r2SCAN+rVV10 shifted to the HSE06 gap run on Cl6In2RbY in R3, no. 146 finished: refractive index at 589 nm (across c) = 1.94, refractive index at 589 nm (along c) = 1.92
r2SCAN+rVV10 shifted to the HSE06 gap run on CsS7ScV2 in C2, no. 5 finished: refractive index at 589 nm (nearly perpendicular to the ab plane) = 2.73, refractive index at 589 nm (along b) = 2.95, refractive index at 589 nm (at 5° from a) = 3.14